Calculated properties

| crystal | space group | system | method | remark | result |
|---|---|---|---|---|---|
| MoCuO3F2 | P2_1/m | - | DFT (r2SCAN) | - | nearest-neighbour Mo–O distance 1.73 Å; nearest-neighbour Cu–O distance 1.89 Å; nearest-neighbour Cu–F distance 1.92 Å |
| GaCuSeS | I2_12_12_1 | conduction electrons | r2SCAN+SOC | - | S (600 K, doping 1e+18 cm⁻³) -330 μV/K; S (600 K, doping 1e+19 cm⁻³) -153 μV/K; S (600 K, doping 1e+20 cm⁻³) -51 μV/K |
| Au2Ba5O8 | I4/mmm | - | DFT (r2SCAN) | - | vibrational contribution to the free energy at 50 K 44 meV/atom; vibrational contribution to the free energy at 100 K 40 meV/atom; vibrational contribution to the free energy at 200 K 24 meV/atom; vibrational contribution to the free energy at 298 K -3 meV/atom; vibrational contribution to the free energy at 600 K -123 meV/atom; vibrational contribution to the free energy at 1000 K -340 meV/atom |
| PdLaGe2 | Cmcm | - | DFT (r2SCAN) | - | electron-phonon coupling strength 0.49; relative contribution of the three lowest phonon branches to λ 20 %; Tc 0.79 K; Tc^aniso 0.86 K; critical temperature Tc estimated with McMillan's equation 0.89 K; Allen–Dynes Tc 0.90 K |
| SnSr2N2 | Cmce | - | DFT (r2SCAN) | - | u_rms(N) along a at 298 K 0.098 Å; √⟨u_b²⟩ of N at 298 K 0.084 Å; 298 K rms displacement ⟨u_c²⟩^(1/2) of nitrogen atoms 0.093 Å |
| Cd4SeS3 | R3m | holes | HSE06+SOC | - | S (900 K, doping 1e+18 cm⁻³) 600 μV/K; S (900 K, doping 1e+19 cm⁻³) 404 μV/K; S (900 K, doping 1e+20 cm⁻³) 219 μV/K; S (900 K, doping 1e+21 cm⁻³) 96 μV/K |
| GaY3O6 | Cmc2_1 | - | DFT (r2SCAN) | - | hole Fröhlich mass 3.3 mₑ; Fröhlich effective mass for electrons 0.49 mₑ |
| MnSeO4 (manganese selenate) | Cmcm | - | r2SCAN+U | - | Mn phonon band center 178 cm-1; Se phonon band center 337 cm-1; O phonon band center 443 cm-1 |
| ThCr2Si2-type SrCo2Si2 | I4/mmm | - | DFT (r2SCAN) | - | ħω_p 3.7 eV; rms Fermi velocity 0.53 ×10⁶ m/s; spin-summed density of states at the Fermi energy 0.31 per eV per atom; electron-phonon coupling strength 0.18; transport EPC parameter 0.20; phonon energy at 50% of the integrated transport EPC strength λtr 20 meV |
| Hf3Lu4O12 | P-1 | - | DFT (r2SCAN) | - | temperature derivative of the conduction band minimum energy at 300 K without thermal expansion -0.49 meV/K; CBM ZPR (fixed lattice) -267 meV; conduction band edge shift at 300 K (fixed lattice) -351 meV |
| NbPrNaKO5 | P4/nmm | - | DFT (r2SCAN) | without LO-TO splitting | highest-frequency Γ mode without LO–TO splitting 811 cm-1 |
| ZnCa2AsP | Cmc2_1 | - | hybrid DFT (HSE06) | - | electronic dielectric constant 8.36; refr. index 2.89; optical anisotropy Δn 0.052; sub-gap reflectivity R 0.236; electronic polarizability volume 19.3 Å³ per formula unit |